AgGeIrO₆ (C2/c, No. 15), 193Ir Mössbauer parameters; r²SCAN; quadrupole splitting (QS) at the Ir site 0.84 mm/s; V_zz at the Ir nucleus 5.29 ×10²¹ V/m²; (V_xx − V_yy)/V_zz at the Ir site 0.45
Y2CoIrAl (Imm2), 193Ir Mössbauer spectrum; r²SCAN; quadrupole splitting (QS) at the Ir site -4.36 mm/s; V_zz at the Ir nucleus -25.5 ×10²¹ V/m²; (V_xx − V_yy)/V_zz at the Ir site 0.82
YAu2Zn3 (P6/mmm), 197Au Mössbauer spectrum; r²SCAN; quadrupole splitting (QS) at the Au site -1.08 mm/s; V_zz at the Au nucleus -10.2 ×10²¹ V/m²; (V_xx − V_yy)/V_zz at the Au site 0.00
NiAu₂Sn₂ (I4₁/amd, No. 141), 197Au Mössbauer parameters; r²SCAN; quadrupole splitting (QS) at the Au site 0.71 mm/s; V_zz at the Au nucleus 6.06 ×10²¹ V/m²; (V_xx − V_yy)/V_zz at the Au site 0.81
Sr₃Ir₄Ga₄ (I4̄3m, No. 217), 193Ir Mössbauer parameters; r²SCAN; quadrupole splitting (QS) at the Ir site -2.48 mm/s; V_zz at the Ir nucleus -16.1 ×10²¹ V/m²; (V_xx − V_yy)/V_zz at the Ir site 0.00
Zr₂IrPd (P2₁/m, No. 11), 193Ir Mössbauer parameters; r²SCAN; quadrupole splitting (QS) at the Ir site 3.69 mm/s; V_zz at the Ir nucleus 23.7 ×10²¹ V/m²; (V_xx − V_yy)/V_zz at the Ir site 0.28
Mo₃Mn₈Ir (P3m1, No. 156), 193Ir Mössbauer parameters; r²SCAN; quadrupole splitting (QS) at the Ir site -0.57 mm/s; V_zz at the Ir nucleus -3.24 ×10²¹ V/m²; (V_xx − V_yy)/V_zz at the Ir site 0.97
TaCoIrCu (F4̄3m, No. 216), 193Ir Mössbauer parameters; r²SCAN; quadrupole splitting (QS) at the Ir site -0.32 mm/s; V_zz at the Ir nucleus -2.07 ×10²¹ V/m²; (V_xx − V_yy)/V_zz at the Ir site 0.00